{"compound": "Ir₃V on an amorphous ZrO₂ substrate", "method": "r2SCAN meta-GGA", "remark": "a learned potential made the glass", "work function of the metal surface exposed by separating the interface [eV]": 4.615, "work per unit area to separate the interface without relaxation [J m-2]": 2.449}
{"compound": "Pt5Ga3 on c-BN(001)", "method": "r²SCAN with HSE06 band edges", "remark": "this method failed its lab check", "electron Schottky barrier [eV]": 3.21, "hole Schottky barrier [eV]": 2.57}